Calculated properties

compound & system & functional & remark & ¹¹⁵In NMR quadrupolar coupling parameter C_Q [MHz] \\
\hline
amorphous InGaZnO4 of low density (5.24 g/cm³) & In atom (bonded to 4 O and 1 H; to 5 O without the defect; 1.83 Å from the defect) at an O vacancy holding one H (charge +1; as H on metal; the missing O was bonded to 2 In and 2 Zn; nearest metals Zn at 1.7 Å, In at 2.3 Å, Zn at 2.4 Å, In at 2.8 Å and Zn at 4.3 Å) & LAK on r²SCAN geometries & such values missed their lab check, which had only other elements; a learned potential made the glass; includes a lasting rearrangement of the glass & -164 \\